At the r2SCAN level, the lithium gallium tin fluoride LiGaSnF$_6$ (P312) shows a per-atom electron population of the occupied Ga(4s) states of 0.4, a mean energy of the filled gallium 4s states measured from the valence band edge of -7.34 eV, a per-atom electron population of the occupied Ga(4p) states of 0.6, a mean energy of the filled gallium 4p states measured from the valence band edge of -5.30 eV, a per-atom electron population of the occupied Sn(5s) states of 1.9 and a mean energy of the filled tin 5s states measured from the valence band edge of -3.07 eV.

According to r2SCAN, BaMgGa4 (P6/mmm) has a theoretical VBM–CBM gap of 0.0 eV.

At the r2SCAN level, the calcium ruthenium tin boride CaRu$_2$Sn$_2$B (P4/mmm) shows a DOS at the Fermi level of 0.32 per eV per atom.

According to r²SCAN+U, alpha-MnMoO$_4$ has a ρ of 4.14 g/cc. Experiment gives MnMoO4 (C2/m) a density of 4.05 g/cm³.

According to r2SCAN, the cerium nickel phosphide CeNiP$_2$ (I-4m2) has a ⟨V$_{Bader}$⟩(Ce) of 18.3 Å3, a ⟨V$_{Bader}$⟩(Ni) of 12.1 Å3 and a ⟨V$_{Bader}$⟩(P) of 19.0 Å3.

According to r2SCAN, WFe$_2$ Laves phase has a K$_0$ of 229 GPa.

At the r²SCAN+rVV10 level, K$_2$CdGeBr$_6$ (R3) shows a Cd–Br nearest-neighbor distance of 2.74 Å, a Ge–Br nearest-neighbor distance of 2.75 Å and a K–Br nearest-neighbor distance of 3.24 Å.

At the r2SCAN level, the lanthanum rhodium gallium arsenide La$_2$Rh$_4$GaAs$_3$ (P-4m2) shows a per-atom electron population of the occupied Ga(4s) states of 1.2, a centre of gravity of the occupied Ga 4s states with respect to the Fermi energy of -6.92 eV, a per-atom electron population of the occupied Ga(4p) states of 1.9, a centre of gravity of the occupied Ga 4p states with respect to the Fermi energy of -3.22 eV, a per-atom electron population of the occupied As(4s) states of 1.5 and a centre of gravity of the occupied As 4s states with respect to the Fermi energy of -11.99 eV.